DFT results

crystal; space group; system; method; remark; result
3C-gallium phosphide; -; Mg–vacancy defect pair (Mg_Ga–V_P), charge -2, atom: P with 3 Ga at 2.32 to 2.34 Å and 1 Mg at 2.52 Å, 2.5 Å from the defect; r2SCAN ΔSCF; "such values missed their lab check, which had only other elements; one k-point can split like atoms by about 0.3 eV"; "P 2p binding energy shift with respect to the pristine bulk -1.07 eV; initial-state contribution to the P 2p core-level shift relative to the perfect crystal -1.11 eV; screening contribution to the P 2p binding-energy shift with respect to the pristine crystal 0.04 eV"
ZrSiO4 (zirconium silicate); I41/amd, #141; P–vacancy defect pair (P_Si–V_Zr), charge -1, atom: P with 4 O at 1.50 to 1.57 Å, part of the defect; HSE06 ΔSCF on r2SCAN geometries; such values missed their lab check, which had only other elements; P 2p XPS chemical shift vs. P on the Si site (q = +1) -1.14 eV